| Formula | Symmetry | Case | Method | Remark | Result | experimental value |
|---|---|---|---|---|---|---|
| rhombohedral YSiTe$_3$ | R-3 | - | HSE06 | - | calculated band gap E$_g$ 1.63 eV | - |
| Ru3Al2Si2 | I4/mmm | (001) surface | learned potential, on a structure that it relaxed and DFT didn't | - | ΔE_H* (MLFF energy and relaxation, not DFT-relaxed) -0.46 eV; CO adsorption energy from a machine learning potential (structure relaxed with that potential, not DFT) -1.72 eV; MLIP adsorption energy of H relative to that of CO (MLIP-relaxed structure, no DFT relaxation) 1.26 eV | - |
| monoclinic In$_2$Mg$_4$CuAgS$_8$ | Pm | - | r2SCAN | - | density 3.45 g/cm^3; signed distance to the hull of all other phases (positive above) 23 meV atom⁻¹; energy of cohesion 3.74 eV atom⁻¹ | - |
| orthorhombic SiS$_2$(110) | - | - | r2SCAN | - | surface formation energy 0.03 J/m² | - |
| tetragonal NbHf$_4$Ba$_5$N$_{10}$ | P4/n | - | r2SCAN | - | shear modulus μ 42 GPa; E-modulus 113 GPa | - |
| tetragonal ordered Ga$_{0.25}$Al$_{0.75}$Sb(102) | I-42m | - | r2SCAN | on (102), N next to Al, H to Sb | ΔE‡_diss(NH$_3$*, r²SCAN) 1.38 eV; E$_{TS}$ for NH$_3$ dissociation in r2SCAN -0.14 eV; r2SCAN final-state (FS) energy of NH$_3$ split into neighbouring adsorbates -0.56 eV | - |
| orthorhombic MoY$_3$O$_7$ | C222$_1$ | - | r²SCAN+U | the magnetic order is undecided | largest atom-resolved magnetic moment 0.53 μ_B; saturation magnetisation μ_0M_s 0.08 T; energy of the lowest non-ferromagnetic order relative to the ferromagnetic state 0.0 meV per magnetic atom | - |
| tetragonal Y$_3$As$_2$O(001) | P4/nmm | - | r2SCAN | - | electron work function 3.59 eV | - |
| monoclinic NaCsGeSi$_5$As$_6$ | P2$_1$/m | - | G0W0 with spin-orbit coupling | - | calculated band gap E$_g$ 2.20 eV | - |
| LaNb2Al4 | I4/mmm | - | r2SCAN | - | average vacancy-set energy 1.80 eV | - |
| hexagonal Hf$_3$RbB$_9$ | P6/mmm | - | r2SCAN | - | density 7.59 g/cm^3; energy of cohesion 6.38 eV atom⁻¹; N(E$_F$) 0.202 per eV per atom | - |
| orthorhombic TaSr$_2$N$_3$(201) | Cmcm | - | r2SCAN | - | surface formation energy 1.07 J/m² | - |
| Lu8Si4O19(O2) | P1 | - | r2SCAN | - | shear modulus μ 65 GPa; E-modulus 166 GPa | - |
| tetragonal Cd$_2$Pd$_2$Ba | I4/mmm | - | PBEsol | - | calculated band gap E$_g$ 0.00 eV | - |
| monoclinic KTeO$_3$F | P2$_1$/c | - | r²SCAN+rVV10 | - | bulk modulus B$_0$ 33 GPa | - |
| K3VO4 | P213 | - | DD-r²SCANH | - | calculated band gap E$_g$ 7.98 eV | - |
| orthorhombic InLaS$_3$ | Pnma | - | r2SCAN | - | density 4.92 g/cm^3; signed distance to the hull of all other phases (positive above) 20 meV atom⁻¹; energy of cohesion 4.67 eV atom⁻¹ | InLaS3 (orthorhombic, Pbam): density = 4.58 g/cm³ (X-ray density) |
| tetragonal CuBa$_{10}$B$_5$N$_{12}$(001) | P4/mmm | - | r2SCAN | may be polar | surface formation energy 0.64 J/m² | - |
| Hf2WC3 | P63/mmc | (10-12) surface | r2SCAN | - | surface formation energy 2.91 J/m² | - |
| orthorhombic IrRhRuMgGeSi | Pnma | - | r2SCAN | - | formation energy -0.52 eV atom⁻¹ | - |
| hexagonal Ir$_4$Re$_3$ | P6$_3$/m | - | r2SCAN | - | density 22.03 g/cm^3; signed distance to the hull of all other phases (positive above) 50 meV atom⁻¹; energy of cohesion 7.54 eV atom⁻¹; N(E$_F$) 0.72 per eV per atom | - |
| cubic Pd$_{16}$Se$_7$ | I-43m | - | PBEsol | - | net spin moment 0.00 Bohr magnetons per atom | - |
| triclinic AlAgSeS | P1 | Be at the Al position (BeAl) | the study of a defect (r²SCAN+rVV10, against HSE06's band edges, with one trapped carrier's self-interaction removed) | - | mid-gap defect formation energy in the most favourable chemical-potential limit 0.37 eV | - |
| triclinic Bi$_{16}$YGdAs$_6$Te$_{18}$ | P1 | - | HSE06 | - | calculated band gap E$_g$ 0.60 eV | - |